At the r2SCAN level, NiRhSn<sub>2</sub> [Pmc2<sub>1</sub>, No. 26] shows an interband ε2 (0.5 eV) of 39, an interband ε2 (0.75 eV) of 43, an interband ε2 (1 eV) of 35, an interband ε2 (1.25 eV) of 29, an interband ε2 (1.5 eV) of 24 and an interband ε2 (2 eV) of 17.
According to r2SCAN, Sc<sub>2</sub>Zn<sub>6</sub>Sn<sub>3</sub> [P-62m, No. 189] has an interband ε2 (0.5 eV) of 10, an interband ε2 (0.75 eV) of 28, an interband ε2 (1 eV) of 36, an interband ε2 (1.25 eV) of 40, an interband ε2 (1.5 eV) of 52 and an interband ε2 (2 eV) of 40.
According to r2SCAN, YTi<sub>3</sub>Bi<sub>4</sub> [Fmmm, No. 69] has an interband ε2 (0.5 eV) of 32, an interband ε2 (0.75 eV) of 28, an interband ε2 (1 eV) of 35, an interband ε2 (1.25 eV) of 36, an interband ε2 (1.5 eV) of 31 and an interband ε2 (2 eV) of 23.
According to r2SCAN, CaCu<sub>2</sub>AlSi [Imm2, No. 44] has an interband ε2 (3 eV) of 12 and an interband ε2 (5 eV) of 6.6.
According to r2SCAN, Y<sub>17</sub>Al<sub>12</sub> [I-43m, No. 217] has an interband ε2 (0.5 eV) of 93, an interband ε2 (0.75 eV) of 60, an interband ε2 (1 eV) of 50, an interband ε2 (1.25 eV) of 35, an interband ε2 (1.5 eV) of 26 and an interband ε2 (2 eV) of 22.
At the r2SCAN level, SrScAg<sub>2</sub> [P4/mmm, No. 123] shows an interband ε2 (0.5 eV) of 70, an interband ε2 (0.75 eV) of 28, an interband ε2 (1 eV) of 13, an interband ε2 (1.25 eV) of 12, an interband ε2 (1.5 eV) of 7.8 and an interband ε2 (2 eV) of 8.8.
At the r2SCAN level, Sr2PtGe2 [C2/m] shows an interband ε2 (3 eV) of 9.6 and an interband ε2 (5 eV) of 6.5.
According to r2SCAN, Y<sub>2</sub>ScRuGa<sub>3</sub>Ge<sub>2</sub> [Amm2, No. 38] has an interband ε2 (3 eV) of 23 and an interband ε2 (5 eV) of 10.
According to r2SCAN, Ni2In-type europium dihydride has an interband ε2 (0.5 eV) of 2.2, an interband ε2 (0.75 eV) of 4.7, an interband ε2 (1 eV) of 6.7, an interband ε2 (1.25 eV) of 9.5, an interband ε2 (1.5 eV) of 8.6 and an interband ε2 (2 eV) of 3.8.
According to r2SCAN, La<sub>3</sub>Pd<sub>4</sub>P<sub>4</sub> [Immm, No. 71] has an interband ε2 (3 eV) of 11 and an interband ε2 (5 eV) of 8.0.
According to r2SCAN, LaAlSi<sub>2</sub> [P-3m1, No. 164] has an interband ε2 (3 eV) of 17 and an interband ε2 (5 eV) of 9.3.
According to r2SCAN, TlRhPaS<sub>3</sub> [Cmcm, No. 63] has an interband ε2 (0.5 eV) of 0.25, an interband ε2 (0.75 eV) of 6.7, an interband ε2 (1 eV) of 9.3, an interband ε2 (1.25 eV) of 7.9, an interband ε2 (1.5 eV) of 8.3 and an interband ε2 (2 eV) of 7.2.